First-principles data

BaCaLi4Pt4 (P4/mmm, No. 123) by r²SCAN → density 8.44 g/cm³, energy above competing phases 39 meV/atom, cohesive energy 4.00 eV/atom, states at Fermi level 0.28 per eV per atom
sodium lanthanum titanate (NaLaTi2O6) (R32, No. 155) by rev-vdW-DF2 → energy of formation -3.2 eV/atom
calcium chloride (CaCl2) (Cmmm, No. 65) by HSE → computed band gap 6.1 eV; vs experimental value: CaCl2 (Pnnm): band gap = 10.5 eV (single crystal, XPS and quantum yield)
O11SrTa4 (P6_322, No. 182) by r²SCAN → static permittivity 40